First-principles data

Compound, Symmetry, System, Theory, Remark, Result, expt.
trigonal As1 Ge1 In1 S1, P3m1, -, r²SCAN+rVV10, -, shear modulus G 21 GPa; Young modulus 51 GPa, -
orthorhombic Ba1 O6 Re2, Pbam, -, "Meep, on r²SCAN", -, polarization extinction ratio (PER) of the wire grid at 193 nm 8.7 dB; wire-grid polarizer transmittance at 193 nm 50 %, -
orthorhombic As2 Ga1 Y1, Pmc2₁, -, DFT (r2SCAN), -, net magnetic moment μ 0.00 μB per atom, -
rhombohedral Co1 Ni1, R3̄m, -, DFT (r2SCAN), -, mass density 9.22 g/cc; E_coh 4.67 eV per atom; N(EF) 1.005 per eV per atom, -
tetragonal Ga2 In1 Ru1, P4̄2₁m, -, hybrid DFT (HSE06), -, calculated E_gap 0.33 eV, -
tetragonal Ca1 Se2 Y1, P4/mmm, -, DFT (r2SCAN), -, compression modulus 68 GPa, -
zincblende beryllium polonide, F4̄3m, -, DFT (r2SCAN), -, mass density 7.16 g/cc; formation energy with respect to competing phases -115 meV atom⁻¹; E_coh 3.11 eV per atom, density 7.3 g/cm³ (sphalerite)
hexagonal yttrium nitride, P6₃/mmc, temperature: 300, "Boltzmann equation in PET-MAD, on a structure that the potential relaxed and DFT didn't", -, "wave-like tunneling fraction of κL at room temperature from the Boltzmann transport equation with a machine learning potential 0.20 %; fractional four-phonon scattering rate Γ4/Γ_tot of heat-carrying phonons at room temperature from the Boltzmann transport equation (BTE) using an ML interatomic potential 4.3 %; phonon mean-free-path at a normalised accumulated thermal conductivity of 0.5 at room temperature (Peierls–Boltzmann equation, ML interatomic potential) 176.2 nm; κph(300 K) along a from Boltzmann transport with a machine-learned force field 40.46 W/(m·K); lattice thermal conductivity along the b axis at room temperature from the Boltzmann transport equation with a machine-learning potential 40.46 W/(m·K); κL along c at room temperature (MLIP-BTE) 80.36 W/(m·K)", -
orthorhombic Ru1 Si1 W1, Pnma, -, DFT (r2SCAN), -, average volume per atom 13.9 Å3/atom, -
rhombohedral Bi1 Cu1 Se1 Te1, R3m, "temperature: 300, bands: hse06, doping: 20", r²SCAN's bands fitted to HSE06's (with spin-orbit coupling), -, "band gap Eg used in the calculation (HSE06 including spin–orbit interaction, overlap counted as negative) 0.03 eV", -
tetragonal Bi4 F1 O11 Rb4, P4/mmm, -, r²SCAN+rVV10, -, calculated E_gap 0.00 eV, -
Ba2PbInO6, C2/m, -, r²SCAN+rVV10, -, mass density 7.57 g/cc; formation energy with respect to competing phases 71 meV atom⁻¹; E_coh 4.76 eV per atom; N(EF) 0.48 per eV per atom, -
monoclinic Ag6 Ge3 P12 Si4 Sn3 (110) surface, Cm, -, r²SCAN+rVV10, may be polar, specific surface energy 1.00 J m-2, -
cubic As1 In8 O8 (111) surface, Fm3̄m, -, DFT (PBEsol), -, specific surface energy 0.41 J m-2, -
orthorhombic Ac1 Pb3, Cmcm, -, DFT (r2SCAN), -, compression modulus 46 GPa, -
NOF3, P21/c, -, r²SCAN+rVV10, -, formation energy -0.61 eV per atom, -